compound; symmetry; system; functional; remark; result
a free-standing (011) film of 3 cation layers cut from polar orthorhombic (Pmn21) HfO2; -; indexed on a 3.4 × 5.1 × 3.8 Å cell, bare, faces named by its polarization as cut; r²SCAN on r²SCAN+rVV10 geometries; not checked against measurements; energy of the parent bulk crystal relative to the bulk monoclinic (P21/c) phase 125.0 meV per cation
reaction H2* → 2 H* on Mo(110) precovered with 1.1 PhEt per nm²; -; 1.75 nm² cell, PhEt: ethylbenzene; RPBE//rev-vdW-DF2; "not checked against measurements; it may split as it lands"; reaction energy with each species adsorbed separately -0.97 eV
a-Si3N4 with an areal density of 4.3 per nm² for NH2 and 4.3 per nm² for NH; -; "reaction [C5HF6O2]* + Ru(EtCp)2 → EtCp* + [C5HF6O2]Ru(EtCp) (Ru(EtCp)2 = bis(ethylcyclopentadienyl)ruthenium) at a full inhibitor layer of hexafluoroacetylacetone (enol) (bound by Hhfac + NH2* → C5HO2F6* + NH3; 1.7 per nm²), A = 1.16 nm², P = 10 Pa"; transition-state theory on HSE06-D3(BJ)//r²SCAN+rVV10; "not checked against measurements; from a constrained structure, not a true saddle; its edge-sharing tetrahedra may be unusually reactive; one patch of a glass that a learned potential made; the slab has a lower form; with estimated vibrations"; decadic logarithm of the rate coefficient in s⁻¹ for reaction out of the adsorbed state at 250 °C -39.0
clean Ir(111); -; O atom (bonded to H and C) of intact adsorbed EtCOOH, coverage = 0.98/nm2; PBEsol ΔSCF on r²SCAN+rVV10 geometries; its lab check passed, but had no case like this; BE(O 1s) relative to the Fermi edge with single-line experimental calibration 533.00 eV
RuO4 on an a-SiO2 surface with an OH density of 4.1 nm⁻²; -; molecular adsorption, coverage 0.69 nm⁻²; ωB97M-V//r²SCAN+rVV10; "the same calculation in r2SCAN+rVV10 missed its lab check; one small patch, and a learned potential made the glass; the surface is metastable, as it has a lower form"; E_ads (negative for stable adsorption) -0.62 eV
LiTaO3; R3c; LiNbO3-type structure, in compression along [0001], other stresses relaxed; RPBE; -; "σ_true (compression positive) at compressive strain ε = 0.8% 1.63 GPa; σ_true (compression positive) at compressive strain ε = 2% 4.11 GPa; σ_true (compression positive) at compressive strain ε = 4% 8.29 GPa; σ_true (compression positive) at compressive strain ε = 6% 12.4 GPa; σ_true (compression positive) at compressive strain ε = 8% 16.8 GPa; σ_true (compression positive) at compressive strain ε = 10% 20.9 GPa"
Al(CH3CH(CH2)CH3)Cp adsorbed on Al/Ir-terminated IrAl(110); -; -; r²SCAN+rVV10//rev-vdW-DF2; the same calculation in rev-vdW-DF2 missed its lab check; formation energy with Al(s), CH4(g) and H2(g) as reference states 5.69 eV
amorphous InGaZnO4; -; "O atom (bonded to 2 In, 1 Ga and 1 Zn; 3.88 Å from the defect) at an O vacancy holding one H (charge -1; as H on metal; the missing O was bonded to 1 In, 1 Ga and 1 Zn; nearest metals In at 1.6 Å, Ga at 1.7 Å, Zn at 2.5 Å, Zn at 2.7 Å and Ga at 3.7 Å)"; LAK on r²SCAN geometries; "such values missed their lab check; a learned potential made the glass; metals trap two of the electrons, and in HSE06 such forms are almost never as stable as charge +1"; ¹⁷O NMR quadrupolar coupling parameter C_Q -3.22 MHz
Rh(111) with its terrace covered by 4.0 Br per nm²; -; etch step *RhBr2 + *Br → RhBr3(g) (the Rh is an adatom, and takes Br from the terrace), lateral cell area of 0.99 nm²; RPBE//r²SCAN+rVV10; "not checked against measurements; its electronic state is in doubt; r2SCAN+rVV10's magnetism here may be an artefact; the open-shell product is less sure"; "E_rxn to the isolated products 2.71 eV; product desorption energy from the most stable adsorption geometry found 2.89 eV"
Ru(0001)-p(2×2)-O (θ = 1/4, hcp sites); -; "surface Ru atom (bonded to 9 Ru, and to O of the adsorbate; 1.2 Å below the adsorbate-free surface's top heavy atom) beside intact adsorbed acetone, coverage = 0.99/nm2"; r²SCAN+rVV10; -; "min. Ru-Ru bond distance 2.58 Å; maximum bond distance r_max(Ru–Ru) 2.73 Å; d(Ru–O_ads) 2.11 Å"
fluorinated anatase TiO2(101), with 10.3 F per nm²; -; reaction Ti* + 4 F* → Ti vacancy + TiF4(g) at a top Ti atom (originally bonded to 4 O and 2 F), 1.16 nm² cell; r²SCAN+rVV10; not checked against measurements; E_des of the etch product 3.58 eV
second transition state of the Si-N bond-breaking wet-etch reaction between aqueous HCl and Si(OH)3-NH2 (SiN_x cluster model); -; "3 further explicit waters, etchant at 1 mol/L, its parts already together, associative path; at this point: Si-N breaks"; ωB97M-V/SMD//B3LYP-D4; -; "Si(central)–N(leaving) Wiberg index 0.16; intrinsic atomic orbital partial charge on the central silicon atom 1.76 e; q_IAO(leaving N) -0.83 e"
hexagonal MoC; P-6m2; vacancy-mediated migration of cobalt, substitutional on the C site, paired with V_C; RPBE on r²SCAN geometries; "not checked against measurements; activation energies built on it missed their lab check"; "migration energy along [110] 2.25 eV; in-plane (001) migration barrier, upper bound 2.34 eV; Em (3D), upper bound 3.71 eV; maximum saddle-point energy of the dopant-moving jumps, with the lowest dopant–vacancy pair as zero 2.25 eV"
gaseous MoClI; -; name: chloroiodomolybdenum; B2GP-PLYP-D3(BJ)//ωB97X-D3(BJ); "not checked against measurements; probably a little low, as the bonds to iodine come out too short"; "vertical electron affinity 1.89 eV; vertical detachment energy of the anion 2.79 eV"
the gas-phase reaction V(NtBu)(OEt)3 → V(NtBu)(OEt)2 + OEt; -; -; a collision-limit estimate on ωB97M-V//PBE0-D3(BJ); "not checked against measurements; unsure, as CCSD(T) disagrees"; "log10 of an upper bound on the high-pressure rate constant in s⁻¹ at 200 °C -14.7; log10 of an upper bound on the high-pressure rate constant in s⁻¹ at 300 °C -8.3; log10 of an upper bound on the high-pressure rate constant in s⁻¹ at 400 °C -3.9"
decomposition of surface-bound CH3CHCH2 to surface-bound CH3CHCH and hydrogen adatom on Cu(111); -; -; RPBE//rev-vdW-DF2; the reactant is unbound in this method, so this means little; activation energy from the adsorbed reactant 1.40 eV
antipolar Pbca-ZrO2 with 3.12% of the host cations replaced by gadolinium and 3.12% by tantalum; -; no applied stress, one SQS realization with cell contents Zr30GdTaO64; HSE06 on r²SCAN+rVV10 geometries; "not checked against measurements; 4f levels left out"; "shift of the highest occupied level from its position in the polar Pca2_1 phase, using anion alignment -0.13 eV; conduction band edge relative to that of the polar Pca21 phase, with levels aligned at the anions -0.12 eV"
cubic Y2O3; -; gallium-on-yttrium substitution, lattice site of multiplicity 8 and Wyckoff letter a, bonded to 6 O, bond lengths averaging 2.28 Å; hybrid DFT (HSE06); "a charge may not be stable; the host's gap may be too narrow"; "(+4/+3) level relative to the valence band maximum 0.10 eV; (+4/+3) level's depth below the conduction band minimum 5.55 eV"
gaseous NbHF4; -; -; PBE0-D3(BJ); -; "molecular dipole 0.20 D; highest occupied molecular orbital (HOMO) energy -9.83 eV; calculated HOMO–LUMO gap 6.83 eV; zero-point vibrational energy 43.4 kJ mol⁻¹; absolute entropy at 298 K (standard state) 334 J/(mol K); harmonic wavenumber of the most intense infrared absorption 707 cm^-1"
isolated slab with 5 metal-atom layers built from bulk P42/nmc ZrO2 in the (101) orientation; -; indexed with a = 3.6 Å, b = 3.6 Å, c = 5.2 Å, no adsorbates; one-shot HSE06 on r²SCAN+rVV10 orbitals and geometries; "this method missed its lab check; the k-mesh can miss a band edge"; ionisation potential from the bulk valence band maximum averaged over the two faces 8.30 eV
Σ9 (5 5 11)/(1 1 13)[1-10] asymmetric tilt grain boundary in diamond-cubic Si; -; -; DFT (r2SCAN); not checked against measurements; single-crystal cleavage work parallel to the boundary planes 3.57 J/m²
a-Ta2O5 with an OH site density of 4.7 sites/nm²; -; "reaction O-H* + HfCl4 → O-HfCl3* + HCl at a full inhibitor layer of aniline (bound by aniline + OH* → C6H6N* + H2O; 3.9 per nm²), less one molecule per cell,, A = 1.27 nm², P = 10 Pa"; transition-state theory on rev-vdW-DF2//r²SCAN+rVV10; "not checked against measurements; one patch of a glass that a learned potential made; the slab has a lower form; with estimated vibrations"; "lg(r_net / s⁻¹) per site, competing pathways excluded, T = 150 °C 0.3; lg(r_net / s⁻¹) per site, competing pathways excluded, T = 250 °C 0.1; lg(r_net / s⁻¹) per site, competing pathways excluded, T = 350 °C -0.1"
Si0.75Ge0.25(001)-2×1 with H surface coverage, in-plane lattice constant fixed to that of Si (ε = −1.0%); -; "reaction Si2H6(g) + H* → SiH3* + SiH4(g) (exchange with a surface group; the molecule's Si atom gives one of its own H atoms to the leaving group, and takes the surface's) at a surface Si atom, 2.36 nm² slab cell"; RPBE//r²SCAN+rVV10; "not checked against measurements; one random arrangement of the alloy"; "binding energy before reaction (negative if bound) 0.39 eV; net reaction energy including product desorption, from separated reactants to separated products -0.11 eV; E_rxn with the gaseous product still adsorbed, relative to the separated reactants 0.02 eV; desorption energy of the gaseous product -0.13 eV"
monoclinic ordered Sc0.125Al0.875N; Cm; carbon in an interstitial position, ordered phase of the alloy; DD-RSH-CAM; "a lower state may be missing; this method missed its lab check on levels"; "ZPL (h⁺ capture at q = 0) 3.35 eV; dFC (hole capture, initial charge state 0) 1.00 eV; mean phonon energy of the q → q + 1 hole-capture transition with q = 0 131 meV; lower bound on the HR factor for hole capture at charge 0 7.6; classical hole capture barrier from the configuration coordinate diagram (initial charge 0) 1.39 eV; emission maximum assuming radiative hole capture by a center of charge 0 2.36 eV"
cation-deficient wurtzite ZnO with 2.08% of cation sites vacant to compensate Hf on 2.08% of cation sites; -; cell and ions relaxed to zero stress, one Zn46HfO48 SQS cell, single ferroelectric domain; hybrid DFT (HSE06); the same calculation in r2SCAN+rVV10 missed its lab check; "piezoelectric coefficient d33 12.3 pm/V; piezoelectric coefficient d31 -5.2 pm/V; piezoelectric coefficient d15 -9.6 pm/V; effective piezoelectric coefficient d33,f of a clamped film along c 7.02 pm/V"
SiOₓ glass (x = 1.75, simulated as Si40O70); -; reaction Si-Si + H2O → Si-OH + H-Si of one molecule with one Si-Si bond, at one 2.29 Å bond picked for a low transition state and as typical, with the attacked Si bonded to 3 O and 1 Si, and the leaving Si to 3 O and 1 Si at angles of 100°, 109° and 120° to the bond; r²SCAN+rVV10; "the glass is a bond-switching model; other bonds change too"; ZPE of the transition state minus that of the free gas and the empty glass -0.02 eV
antipolar orthorhombic (Pbca) Hf0.5Zr0.5O2 with Pb on 6.25% of the cation sites and compensating vacancies on 3.12% of the O sites; -; stress-free, one quasi-random Hf15Zr15Pb2O62 cell; r²SCAN+rVV10; -; "effective coordination number of lead 5.5; mean bond length around Pb 2.431 Å; effective coordination number of hafnium 6.6; mean bond length around Hf 2.125 Å; effective coordination number of zirconium 6.6; mean bond length around Zr 2.146 Å"
zinc-blende SiC; -; hydrogen in an interstitial position, 3C polytype, charge +1, Cs symmetry, local vibrational mode: the highest of 2, mainly a stretch of C-H; DFT (r2SCAN); the neighbours' giving way would lower it by roughly 2%; "anharmonic fundamental frequency in the independent-mode approximation 2545 cm^-1; first-overtone band position including anharmonicity 4874 cm^-1; anharmonic fundamental frequency with H replaced by D 1914 cm^-1; anharmonic H/D frequency ratio 1.330; percentage change in wavenumber from harmonic to anharmonic -7.3 %"
diamond-cubic Ge; Fd-3m; substitutional chromium, defect charge -1, spin moment 3 μB, concentration 1·10²⁰ cm⁻³, neglecting scattering by free electrons and holes; r²SCAN + T-matrix and Boltzmann transport; "this method missed its lab check on dopants that give free carriers; leaves out scattering by the defect's spin or reorientation"; "thermal conductivity (lattice part, 200 K) 29.2 W/m-K; thermal conductivity (lattice part, 400 K) 18.8 W/m-K; thermal conductivity (lattice part, 600 K) 14.0 W/m-K"
Al2O3 (amorphous, 7.2 surface OH per nm²); -; "surface Al atom (bonded to 6 O; 3.5 Å below the adsorbate-free surface's top heavy atom) beside intact adsorbed CH2, coverage = 0.90/nm2"; PBEsol ΔSCF on r²SCAN+rVV10 geometries; "one small patch, and a learned potential made the glass; the surface is metastable, as it has a lower form; its calibration, in a metal, may not carry over; at best metastable, as a reacted form is lower; a bond of the surface opens"; EB(Al 2p3/2) (adsorbate-free surface E_vac = 0, calibrated to one experimental line) 78.91 eV